Simulation summary

r2SCAN ΔSCF on r2SCAN+rVV10 geometries predicts that a surface Al atom (bonded to 3 O, and to C of the adsorbate; 0.7 Å above the adsorbate-free surface's top heavy atom) beside reacted SiMe3F (split into C2H6FSi (on Al and O) and CH3 (on Al)) on bare α-Al2O3(0001) (coverage 0.73 per nm²) (remark: its lab check passed, but had no case like this; its calibration, in a metal, may not carry over; other products may be lower) has a BE(Al 2p3/2) relative to E_vac of the surface prior to adsorption (single-line experimental calibration) of 78.05 eV.